First-principles data

Calculations on Hf3Si (Pm-3n, No. 223) with r²SCAN yield a ΔH_f of -0.24 eV per atom. With r²SCAN, we obtain for Y2Sc3In4 (Pnma, No. 62) a ΔH_f of -0.57 eV per atom. Calculations on TlGdSiS4 (P21, No. 4) with r2SCAN+rVV10 yield a ΔH_f of -1.36 eV per atom. Calculations on K2RhAgH6 (P-3m1, No. 164) with r²SCAN yield a ΔH_f of -0.30 eV per atom. With r2SCAN+U, we obtain for Ba2CaCoV2F14 (C2/c) a ΔH_f of -3.57 eV per atom. Calculations on K2W2O7 (potassium ditungstate) (P21/c, No. 14) with r²SCAN yield a ΔH_f of -2.40 eV per atom. Calculations on FePt2 (Cmcm, No. 63) with r²SCAN yield a ΔH_f of -0.29 eV per atom. Calculations on ZrRh4Pt7 (P-1, No. 2) with r²SCAN yield a ΔH_f of -0.34 eV per atom. With r2SCAN+rVV10, we obtain for La2Hf2O5Te2 (I4/mmm, No. 139) a ΔH_f of -3.19 eV per atom. Calculations on Ba6BiSb2At3 (C2/m, No. 12) with r2SCAN+rVV10 yield a ΔH_f of -1.55 eV per atom. With r2SCAN+rVV10, we obtain for RbTaCl6 (R-3m) a ΔH_f of -1.88 eV per atom. In the lab, RbTaCl6 (phase not stated) shows a formation enthalpy of -1363.9 kJ/mol (single crystal, 298 K). With r²SCAN, we obtain for Ni6GaAl2 (P-3m1, No. 164) a ΔH_f of -0.38 eV per atom. With r²SCAN, we obtain for Nb2Ru3In (P4/mmm) a ΔH_f of -0.30 eV per atom. Calculations on Ti3Mo2Pt (P4/mmm) with r²SCAN yield a ΔH_f of -0.43 eV per atom. With r²SCAN, we obtain for AgNpTiS4 (Imma) a ΔH_f of -1.43 eV per atom. With r²SCAN, we obtain for Y4Ge2C (Cmce, No. 64) a ΔH_f of -0.81 eV per atom.